DFT results

dielectric-dependent r²SCAN hybrid on r²SCAN geometries run on GaN (P6₃mc), Y replacing Ga at an edge-type threading dislocation with an a-type Burgers vector, Burgers vector 1/3⟨11-20⟩, line along [0001], glide plane (1-100), core structure: 8 ring, one defect per 10.4 Å of line (remark: the same calculation in r2SCAN missed its lab check in Si; the clean core has a lower form, which was corrected for; the core shifts or is rebuilt, so it depends on the defects' spacing) finished: E_b to the dislocation (q = 0, E_b > 0 attractive) = 3.04 eV
r²SCAN on r²SCAN+rVV10 geometries run on Ge(111) surface with each outermost Ge atom capped by one H atom, adsorbed product of the step Ge-H* + Hf(NMe2)4 → Ge-Hf(NMe2)3* + HNMe2, adsorbed at a surface density of 0.80 × 10¹⁴ per cm² (remark: the product may have lower forms) finished: adsorption-induced vacuum level shift ΔE_vac (relative to the surface without adsorbate) = -0.97 eV
r²SCAN with half a core hole run on amorphous indium-gallium oxide (1:2 In:Ga), O atom (neighbours Ga at 1.91 Å (which has 4 O), Ga at 1.93 Å (5 O), In at 2.05 Å (5 O); 1.44 Å from the defect) at an O vacancy (charge +2; the missing O was bonded to 1 In and 2 Ga; nearest metals Ga at 1.7 Å, Ga at 2.0 Å, In at 2.5 Å, Ga at 3.0 Å and Ga at 3.0 Å), broadened by 1 eV, energy scale aligned to the experimental peak of ZnO (remark: not checked against measurements; a learned potential made the glass) finished: cross section at the 1st of 4 maxima in the O K-edge NEXAFS spectrum = 1.19 Mb, peak absorption cross section at the oxygen K edge (2nd peak out of 4) = 1.12 Mb, O K-edge XANES intensity at the top of peak 3 of 4 (as a cross section) = 0.85 Mb, maximum cross-section of the 4th of 4 peaks in the O K-edge absorption spectrum = 0.48 Mb
rev-vdW-DF2 run on the reaction Mo(PF3)6(g) + 2 SiH3N(CH3)2(g) → MoSi2(s) + 6 PF3(g) + 2 CH3NCH2(g) + 4 H2(g) (remark: this method missed its lab check, putting depositions too far uphill) finished: ZPE-uncorrected reaction energy (electronic energies only) = 4.21 eV, ΔG_rxn (200 °C, each gas at 1 bar) = -2.93 eV, ΔG_rxn (300 °C, each gas at 1 bar) = -4.23 eV, ΔG_rxn (400 °C, each gas at 1 bar) = -5.52 eV
RPBE//rev-vdW-DF2 run on Co(CO)2(NO) adsorbed on Co(0001) (remark: the same calculation in rev-vdW-DF2 missed its lab check; a ligand is bound by another atom than usual; some starts fell apart, so it may be short-lived) finished: formation energy relative to Co(s), CH₄(g), H₂O(g), NH₃(g) and H₂(g) = 6.50 eV
r2SCAN run on Rh (Fm3̄m), sheared along [11̄0] on (110), cell otherwise free to relax (remark: this method missed its lab check; run without spin, though a magnetic state lies lower at the highest stress; in r2SCAN an instability sets in before the peak) finished: theoretical shear strength at the first true-stress peak = 19.3 GPa, theoretical shear strength normalised by the shear modulus = 0.152
HSE06 at r²SCAN's lattice run on monoclinic HfO₂, Hᵢ–Nb_Hf, charge state -1, C1 symmetry finished: H-Nb bond distance at the defect site = 1.764 Å
r²SCAN+rVV10 run on Tb-doped polar orthorhombic ZrO₂ (Pca2₁) with Tb on 6.25% of cation sites and charge-compensating vacancies on 1.56% of O sites, unstressed, one Zr₃₀Tb₂O₆₃ SQS, uniform polarization inversion, polar → tetragonal → reversed polar (remark: 4f levels left out) finished: average volume per cation in the transition-state structure = 34.36 Å³, calculated band-gap energy (at the transition state) = 4.18 eV